Computed values

Mn3Ge (I4/mmm, tetragonal), under biaxial strain of -0.5% in the (100) plane | DFT (r2SCAN) (remark: not the ground state) | lowest q = 0 optical phonon frequency ν_opt (minus sign if imaginary) 178.4 1/cm
Cu2HgSiSTe2Se (Cm) | PET-OMat-S (machine-learned potential) | lowest q = 0 optical phonon frequency ν_opt (minus sign if imaginary) 22.93 1/cm
AgGaGeSe4 (I-4), +2.4% uniaxial strain along [100], other dimensions held | DFT (r2SCAN) | lowest q = 0 optical phonon frequency ν_opt (minus sign if imaginary) 46.55 1/cm | relative permittivity εr (electronic contribution, averaged over directions) 7.424 | mean long-wavelength refractive index 2.725
MgSeO4 (magnesium selenate) (Pmn2_1, orthorhombic) | PET-OMAD-S (machine-learned potential) | lowest q = 0 optical phonon frequency ν_opt (minus sign if imaginary) 116.4 1/cm | lattice thermal conductivity (κxx + κyy + κzz)/3 at 300 K 3.987 W/m-K | average κL at 300 K (isotopically pure) 4.021 W/m-K
ordered AlP0.5Sb0.5 (P3m1, trigonal), under biaxial strain of +1% in the (0001) plane | DFT-PBEsol | lowest q = 0 optical phonon frequency ν_opt (minus sign if imaginary) 64.75 1/cm
rhombohedral antimony tritelluride, strained +2.4% in shear between [1-100] and [11-20] | rVV10 | lowest q = 0 optical phonon frequency ν_opt (minus sign if imaginary) 44.14 1/cm
CuO (P42/mmc), +4.5% biaxial strain in the (100) plane | vdW-DF3-opt2 | lowest q = 0 optical phonon frequency ν_opt (minus sign if imaginary) 164.9 1/cm
WO2 (R3m) | r²SCAN+D3(BJ) | lowest q = 0 optical phonon frequency ν_opt (minus sign if imaginary) 498.2 1/cm